Simulation summary

With SCAN, we obtain for Sn3S2Se4 (P3m1) (remark: doubtful: it includes the strain energy of another functional's geometry) an energy relative to the P-3m1 order with 33% unlike pairs of -0.249 meV/atom. Calculations on Fr2KI3 (P-3m1) (P3m1 configuration, 17% heteroatomic pairs) with PET-MAD-S 1.6+D3(BJ) (machine-learned potential) yield an energy relative to the P-3m1 order with 33% unlike pairs of -1.040 meV/atom. Calculations on BaSn2Te3 (P-3m1) (P3m1 configuration, 33% heteroatomic pairs) with LDA (remark: doubtful: it includes the strain energy of another functional's geometry) yield an energy relative to the P-3m1 order with 33% unlike pairs of -1.907 meV/atom. With SOGGA, we obtain for Sn3SeTe2 (P-3m1) (P-3m1 configuration, 17% heteroatomic pairs) an energy relative to the P-3m1 order with 33% unlike pairs of 1.342 meV/atom.